DFT results

Crystal, Space group, Method, Largest local moment [Bohr magnetons], Magnetisation μ0M [T], Fermi-level spin polarization magnitude [%], Energy by which FM order is favored over the best competing order [meV per magnetic atom]
Mg₂CrVN₄, P2/m, r2SCAN, 2.10, 0.00, 0.00, -63